Simulation summary

Q: What does DFT-r2SCAN give for Tl$_{2}$HgSiTe$_{4}$ in I$\bar{4}$2m?
A: The theoretical density is 7.29 g cm⁻³, the energy relative to competing phases is -4 meV atom⁻¹ and the cohesive energy (E$_{coh}$) is 2.57 eV/atom.
Experiment gives it a density of 7.687 g/cm³ (tetragonal, X-ray density).

Q: What does DFT-r2SCAN give for Y$_{2}$ZnAl$_{3}$ in R$\bar{3}$m?
A: The theoretical density is 4.53 g cm⁻³, the energy relative to competing phases is 14 meV atom⁻¹, the cohesive energy (E$_{coh}$) is 3.95 eV/atom and the DOS at the Fermi level is 0.60 per eV per atom.

Q: What does DFT-HSE06 give for hexavanadium tridecaoxide in C2/m?
A: The theoretical density is 3.95 g cm⁻³ and the energy relative to competing phases is 30 meV atom⁻¹.
Measurements on V6O13 (C2/m) find a density of 3.92 g/cm³.

Task: estimate the r2SCAN+rVV10 result for ZrGeO3 in R-3.
Answer: theoretical density 4.52 g cm⁻³, energy relative to competing phases 288 meV atom⁻¹ and cohesive energy (E$_{coh}$) 6.29 eV/atom

Q: What does DFT-r2SCAN give for NdRh3Si2 in #74?
A: The theoretical density is 8.73 g cm⁻³, the energy relative to competing phases is -46 meV atom⁻¹ and the DOS at the Fermi level is 0.16 per eV per atom.

Task: estimate the DFT-r2SCAN result for AgZn2Al in Pmm2.
Answer: theoretical density 7.19 g cm⁻³, energy relative to competing phases 49 meV atom⁻¹, cohesive energy (E$_{coh}$) 2.33 eV/atom and DOS at the Fermi level 0.23 per eV per atom

Task: estimate the r2SCAN+rVV10 result for SrSb2 in C2/m.
Answer: theoretical density 5.42 g cm⁻³, energy relative to competing phases 109 meV atom⁻¹, cohesive energy (E$_{coh}$) 3.22 eV/atom and DOS at the Fermi level 0.33 per eV per atom

Q: What does DFT-r2SCAN give for Lu$_{2}$Cu$_{2}$Ga$_{3}$ in Cmmm?
A: The theoretical density is 9.39 g cm⁻³, the energy relative to competing phases is 123 meV atom⁻¹, the cohesive energy (E$_{coh}$) is 3.99 eV/atom and the DOS at the Fermi level is 0.32 per eV per atom.